Ta<sub>4</sub>CN (space group #12) was studied in phonons alone in r2SCAN, at 300 K, where its r2SCAN electron mean free path at room temperature equals 7.2 nm.
V<sub>2</sub>InC (space group #194) was studied in phonons alone in r2SCAN, at 300 K, where its r2SCAN electron mean free path at room temperature equals 5.4 nm.